Crystal & Symmetry & Case & Functional & Remark & Result \\
\hline
reaction of [Zr(OH)$_{2}$(H$_{2}$O)$_{6}$]²⁺ with C$_{2}$H$_{4}$O$_{2}$ in water to give [Zr(C$_{2}$H$_{3}$O$_{2}$)(OH)(H$_{2}$O)$_{6}$]²⁺ and H$_{2}$O & - & ligand, in any protonation state: acetate & r2SCAN-D4/SMD//B3LYP-D4 with no outer waters & not checked against measurements, and ωB97M-V/SMD's mean absolute error on binding constants is 8.1 log units & log K at 25 °C 1.5 \\
amorphous InGaZnO4 of low density (5.24 g/cm³) & - & O atom (bonded to 2 In and 2 Zn at 1.98 to 2.24 Å), defect-free, quenched sample 7 & r2SCAN with semicore states & such values missed their lab check; a learned potential made the glass & NQCC C_Q for ¹⁷O 1.88 MHz \\
wurtzite AlN & P63mc & As on Al's site, charge 0, atom: N with 3 Al at 1.90 to 1.93 Å and 1 As at 1.94 Å, 1.9 Å from the defect & HSE06 ΔSCF on r2SCAN geometries & such values missed their lab check & ΔBE(N 1s) vs. defect-free bulk 0.55 eV \\
step MoF$_{5}$* + Si* → MoF$_{4}$* + SiF* on Mo$_{3}$Si(110) with Si termination & - & - & harmonic transition-state theory on rev-vdW-DF2 & this method missed its lab check on barriers; a bond is so stretched that an adsorbate may be little more than its pieces; the path may rise further; only an estimate, as no saddle converged & 300 °C reverse rate constant per site at unit coverages, log10(k/s⁻¹) -1.1 \\